Calculated properties

Task: estimate the r2SCAN result for orthorhombic SrZrO3 [Pnma].
Answer: mean linear thermal expansion coefficient at 300 K within the full quasi-harmonic approximation (r2SCAN) 8.4 ×10⁻⁶ K⁻¹, r²SCAN fraction of the positive part of CTE(300 K) compensated by modes with γi < 0 0.00 %, lowest linear thermal expansion coefficient in any direction at 300 K (r2SCAN) 1.2 ×10⁻⁶ K⁻¹, r2SCAN linear thermal expansion coefficient (LTEC) along the direction of maximum expansion at 300 K 11.8 ×10⁻⁶ K⁻¹, spread of the three axial thermal expansion coefficients at 300 K (r2SCAN) 10.6 ×10⁻⁶ K⁻¹ and lowest axial thermal expansivity at 300 K from DFT with the r2SCAN functional 1.2 ×10⁻⁶ K⁻¹
In the lab, it shows a linear thermal expansion coefficient of 9.6 10⁻⁶/K (mean).

Q: What does r2SCAN give for the (21-30) surface of hexagonal MoZn2 [P63/mmc]?
A: The work function φ is 4.26 eV.

Q: What does r2SCAN give for the (100) surface of triclinic SiTe2O8 [P-1] (remark: may be polar)?
A: The surface energy σ is 1.27 J m-2.

Q: What does r2SCAN, of the electrons alone, at long wavelengths give for orthorhombic NaAlF4 [Cmcm]?
A: The optical birefringence is 0.005 and the n is 1.354.

Task: estimate the HSE06 result for monoclinic Na2TiSe3 [C2/m].
Answer: computed bandgap energy 1.54 eV

Task: estimate the r2SCAN+rVV10 result for LiAg3Si2O6 [Pc].
Answer: bulk modulus 78 GPa

Task: estimate the r2SCAN+rVV10 result for the (210) surface of monoclinic ordered Cd0.5Zn0.5As2 [P21/c].
Answer: surface energy σ 0.58 J m-2

Q: What does PBEsol give for the (10-10) surface of hexagonal Ta2IrAl3 [P63/mmc]?
A: The work function φ is 4.04 eV.